Simulation summary

Si dangling bond (backed by three O) with added CH3 near the interface of SiO2 on Si0.75Ge0.25(110) strained to Si, depth in a-SiO₂ = 4.3 Å, relative to interface 2 by HSE06 (remark: one site in one model; the site was built around H, so may be tight; a lower structure may be missing; not checked against measurements) => E_b (positive if bound) relative to an isolated CH₃ radical at fixed charge 0 3.94 eV, binding energy relative to the gas-phase CH₃ radical (positive when bound), Fermi energy at the VBM of Si₀.₇₅Ge₀.₂₅ 3.37 eV, CH₃-radical binding energy, positive if bound, Fermi level at the gap center of Si₀.₇₅Ge₀.₂₅ 3.81 eV, binding energy of CH₃ (positive for bound) referenced to the free CH₃ radical, E_F at the conduction-band minimum of Si₀.₇₅Ge₀.₂₅ 3.94 eV
pristine (001) facet of monoclinic-phase HfO₂, ordered monolayer of the phosphonic acid C6H6F9O3P (R-PO(OH)2 → RPO3H* + H*, R = 1H,1H,2H,2H-perfluorohexyl, H* on a surface anion), 2-molecule cell, 2.53 molecules/nm² by optB88-vdW on rev-vdW-DF2 geometries (remark: not checked against measurements; the surface may rebuild to a lower form; protons moved, so the layer isn't quite the equation's product; includes a rearrangement of the surface) => reaction energy per molecule relative to the uncoated surface and gas-phase molecules (negative = favorable) -4.58 eV
Ga₇AlAs₈ (space group F4̄3m), Mg substitutional on Ga (MgGa), ordered alloy, 24g site, 4 As neighbours at a mean 2.46 Å by r2SCAN => Bader charge on Mg for defect charge state q = -1 1.59 e
N3≡Ga• dangling bond near the SiO₂/GaN polar-face interfaces, 0.7 Å into the GaN from interface 1, the Ga face, (0001), of GaN against SiO2, total charge 0, reaction: among the atoms of Ga-H + H′2, a step that breaks Ga-O, Ga-H and H-H and forms Ga-H and H-H by RPBE (remark: one path at one site in one model; a more direct path may be much lower; the products have a lower arrangement; not checked against measurements) => reverse activation energy 0.21 eV
amorphous In-Ga oxide (In:Ga = 1:2), Ga atom (bonded to 4 O; 3.82 Å from the defect) at an O vacancy (charge 0; the missing O was bonded to 1 In and 2 Ga; nearest metals Ga at 1.5 Å, In at 1.5 Å, Ga at 2.5 Å, Ga at 3.3 Å and In at 3.4 Å) by r2SCAN (remark: not checked against measurements; a learned potential made the glass; with the core hole its sign may differ) => initial-state ΔBE(Ga 1s) vs. the Ga mean in the defect-free film -0.06 eV, initial-state Ga 1s core-level shift (CLS) from the same atom's binding energy in the pristine structure 0.07 eV
anatase titanium dioxide, Cr substitutional on Ti (CrTi), charge +1, spin 1/2, about Cs symmetry, nucleus: O with 1 Cr at 1.78 Å and 2 Ti at 2.02 to 2.03 Å, 1.78 Å from the atom with the most spin by PBEsol on HSE06 geometries => isotropic ¹⁷O hyperfine constant A_iso 2.70 MHz, axial component of the ¹⁷O hyperfine tensor, (A∥ − A_iso)/2 -6.36 MHz, ¹⁷O NQCC -1.56 MHz, Voronoi spin population of the atom -0.007 electrons
4H-SiC (space group P63mc), Ga on Si's site next to Mg on Si's site, 4H polytype, charge 0, spin 3/2, on the hexagonal site of Si and the quasi-cubic site of Si, about Cs symmetry, nucleus: C with 3 Si at 1.86 Å and 1 Mg at 2.17 Å, 3.34 Å from the atom with the most spin by r2SCAN on HSE06 geometries (remark: in a test radical the isotropic part was over 25% off the all-electron value) => isotropic HFCC for ¹³C 19.8 MHz, axial component b of the carbon-13 hyperfine tensor (A∥ = a + 2b) 11.1 MHz
wurtzite aluminum nitride (space group P6₃mc), defect pair of a Ti substitutional on Al and a Si substitutional on Al (TiAl–SiAl), charge 0, spin 1, about C1 symmetry, nucleus: Al with 4 N at 1.85 to 1.91 Å, 2.95 Å from the atom with the most spin by HSE06 (remark: the isotropic part lacks core polarization) => isotropic component of the aluminum-27 hyperfine interaction 7.93 MHz, ²⁷Al anisotropic hyperfine constant b (A∥ = a + 2b) 0.41 MHz
amorphous In-Ga-Zn oxide (In:Ga:Zn = 1:4:1), O atom (neighbours Ga at 1.81 Å (which has 4 O), Zn at 1.89 Å (4 O), Zn at 1.98 Å (5 O)), defect-free, quenched sample 5 by r2SCAN ΔSCF (remark: not checked against measurements; a learned potential made the glass) => oxygen 1s core-level binding energy minus its mean value in the film without defects -0.36 eV
zinc-blende GaP (space group F-43m), Mn on Ga's site, with the pure elements as reservoirs by rev-vdW-DF2 with HSE06 band edges (remark: not checked against measurements) => defect formation energy with E_F halfway between the VBM and CBM 0.95 eV, stable charge state q at midgap E_F -1 e
TaN (space group P-6m2), added Ga atom, having taken the site of one N, which it pushed off by r2SCAN => Ga Bader charge -0.43 e, magnetic moment on the Ga atom 0 μ_B, relaxation volume 22.7 Å3, minimum Ga-N distance 1.86 angstrom, minimum Ga-Ta distance 2.38 angstrom
amorphous indium aluminum zinc oxide (In:Al:Zn = 3:1:2 in atomic ratio) with interstitial hydrogen, mean value over the sites by HISS + transition-state theory with r2SCAN prefactors (remark: a learned potential made the glass; not checked against measurements; leaves out hops that are too fast for the theory, which lowers the mean) => log₁₀ Γ (Γ in s⁻¹), minimum-barrier O-to-O proton hop, charge +1, T = 100 °C 3.8, log₁₀ Γ (Γ in s⁻¹), minimum-barrier O-to-O proton hop, charge +1, T = 250 °C 6.4, log₁₀ Γ (Γ in s⁻¹), minimum-barrier O-to-O proton hop, charge +1, T = 400 °C 7.9
CH₂C* → CHC* + H* on Al/Cu-terminated η2-CuAl(001) (axes b < c < a) by harmonic transition-state theory on RPBE//rev-vdW-DF2 => log10 of the rate constant of the forward reaction in s⁻¹ at 200 °C 1.6, log10 of the rate constant of the forward reaction in s⁻¹ at 300 °C 3.6, log10 of the rate constant of the forward reaction in s⁻¹ at 400 °C 5.0, log10 of the site-normalized backward rate constant in s⁻¹ at unit coverages, 300 °C 7.5
H₂ adsorbed on Al-terminated Al₃Ta(110) with 17.2 × 10¹⁴ atoms/cm² of predeposited Al, lateral cell area: 1.4 nm² by rev-vdW-DF2 (remark: a stray imaginary mode, so a lower structure may lie near) => hydrogen–hydrogen bond length in the adsorbate 0.75 angstrom
amorphous In-Ga-Zn oxide (In:Ga:Zn = 2:3:1), Ga atom (with a share of the trapped electrons; neighbours O at 1.87, 1.89 and 1.93 Å; nearest metal In at 2.69 Å; 1.6 Å from the defect) at an O vacancy (charge 0; the missing O was bonded to 1 In and 2 Ga; nearest metals Ga at 1.6 Å, In at 1.7 Å, Ga at 2.8 Å, Ga at 3.2 Å and Ga at 3.6 Å) by HSE06 ΔSCF on r2SCAN geometries (remark: not checked against measurements; a learned potential made the glass; includes a lasting rearrangement of the glass) => gallium 2p core-level binding energy minus its mean value in the film without defects -0.28 eV
zinc-blende gallium arsenide (space group F4̄3m), interstitial Ni (Niᵢ), ground-state structure at each charge state q by r2SCAN (remark: one charge would lose its carrier to a band) => ε(+/0) − E_v -0.05 eV, pressure coefficient of ε(+1/0) − E_V 4 meV/GPa, shift per unit pressure of the (+1/0) trap depth measured from the conduction band edge, E_C − E_T 106 meV/GPa
bare Ru(0001), band of the antisymmetric C-H stretch of CH3 bonded to Si (2 modes per cell) at the reacting site after the step SiHMe3 → SiMe3* + H*, 1.0 nm² cell by r2SCAN+rVV10 (remark: such values missed their lab check in r2SCAN+rVV10; the product may have lower forms) => harmonic wavenumber of the lowest mode in the band 3086 cm⁻¹, upper end of the band's harmonic frequency range 3109 cm⁻¹
hydroxylated α-Al2O3(0001), with 15.3 bridging OH per nm², O atom (in C4H10AlO4; bonded to O and Al) of the adsorbed product of the step O-AlMe(OiPr)* + O3 → O-Al(OiPr)(OOOMe)* (earlier: AlMe2(OiPr) monomer binds at O-H and loses Me as CH4), coverage 0.73 per nm² by r2SCAN+rVV10 (remark: the product may have lower forms) => bond length d(O-O) 1.41 angstrom, bonded O–Al distance 1.81 angstrom, vertical offset Δz from the highest non-H atom of the pre-adsorption surface 2.6 angstrom
clean GaN(101̄0) surface, ordered monolayer of the phosphonic acid C4H11O3P (R-PO(OH)2 → RPO3H* + H*, R = butyl, H* on a surface anion), 2-molecule cell, 4.06 molecules/nm² by BEEF-vdW on rev-vdW-DF2 geometries (remark: this kind of calculation missed its lab check; such changes were mostly too negative; protons moved, so the layer isn't quite the equation's product) => ΔWF upon coating (vacuum-level offset, band bending not included) 0.60 eV
single adatom of Ta at a step of type A (square microfacet) on Re(0001) by PBEsol (remark: the same calculation in r2SCAN+rVV10 missed its lab check on metal adatoms) => adsorption energy at the base of the step, with respect to an isolated atom (negative means binding) -9.310 eV
ScAl (space group Pm3̄m), freestanding 0.84 nm thick membrane with (100) surface orientation, made, 5-layer slab, Al-terminated on both sides by PBEsol on rescaled r2SCAN geometries (remark: this method missed its lab check on elements' work functions) => work function Φ 3.87 eV
MgO (space group Fm-3m), Al on Mg's site next to N on O's site, charge +1, spin 1/2, about C2v symmetry, nucleus: O with 1 Al at 1.99 Å and 5 Mg at 2.10 to 2.24 Å, 2.81 Å from the atom with the most spin, mean of 4 alike by HSE06 => smallest-magnitude principal value of the ¹⁷O hyperfine tensor 0.69 MHz, ¹⁷O principal hyperfine coupling constant (middle by magnitude) 0.74 MHz, principal component of A(¹⁷O) with the largest absolute value -7.00 MHz, core-polarisation term of the isotropic ¹⁷O HFCC 1.82 MHz
monoclinic zirconia, defect pair of a Mg substitutional on Zr and a Ge substitutional on Zr (MgZr–GeZr), charge -2, atom: Ge with 6 O at 1.83 to 2.18 Å, part of the defect by PBEsol ΔSCF on r2SCAN geometries (remark: such values missed their lab check) => Ge 2p core-level binding energy shift relative to substitutional Ge on the Zr site in charge state 0 -0.39 eV
the reactant complex of the gas-phase ligand exchange Rh(hfac)(CO)2 + AlCl3 → RhCl(CO)2 + Al(hfac)Cl2, singlet; hfac: hexafluoroacetylacetonate by ωB97X-D3(BJ) => Rh–O distance (bond broken in the reaction) 2.10 angstrom, Mayer bond order (MBO) of the Rh–O bond cleaved during the reaction 0.51, Al–Cl distance (bond broken in the reaction) 2.13 angstrom, Mayer bond order (MBO) of the Al–Cl bond cleaved during the reaction 1.04, r(Rh–Cl) for the bond made in the reaction 2.96 angstrom, MBO(Rh–Cl) for the bond formed during the reaction 0.19